{"formula": "Rh5AgIn6 (010)", "sg": "Pmmm, #47", "xc": "r2SCAN+rVV10", "E_surf [J m-2]": 1.26}
{"formula": "BaCeO3 (101)", "sg": "Imma, #74", "xc": "DFT-r2SCAN", "E_surf [J m-2]": 0.82}
{"formula": "Pb2AlTaO6 (100)", "sg": "Fm-3m, #225", "xc": "DFT-r2SCAN", "E_surf [J m-2]": 0.91}
{"formula": "Zn4PdO6 (131)", "sg": "C2/m, #12", "xc": "DFT-r2SCAN", "E_surf [J m-2]": 0.87}
{"formula": "Gd2Mg3Si3O12 (100)", "sg": "I4_1/acd, #142", "xc": "DFT-r2SCAN", "remark": "may be polar", "E_surf [J m-2]": 1.79}
{"formula": "Sb11S18 (01-1)", "sg": "P1, #1", "xc": "r2SCAN+rVV10", "E_surf [J m-2]": 0.27}
{"formula": "Cu2BeGeSe4 (110)", "sg": "I-42m, #121", "xc": "DFT-r2SCAN", "E_surf [J m-2]": 0.45}
{"formula": "ZnBeTe2 (11-20)", "sg": "R3m, #160", "xc": "r2SCAN+rVV10", "E_surf [J m-2]": 0.45}
{"formula": "(VO)2(SO4)2·H2O (001)", "sg": "P-1, #2", "xc": "r2SCAN+U+rVV10", "E_surf [J m-2]": 0.19}
{"formula": "BaPt5 (30-31)", "sg": "P6/mmm, #191", "xc": "DFT-r2SCAN", "E_surf [J m-2]": 1.45}
{"formula": "RbKTa2Te2O12 (021)", "sg": "C222_1, #20", "xc": "DFT-r2SCAN", "remark": "may be polar", "E_surf [J m-2]": 1.23}
{"formula": "ThMnB2", "sg": "Pnma", "case": "(011) surface", "xc": "DFT-r2SCAN", "E_surf [J m-2]": 1.74}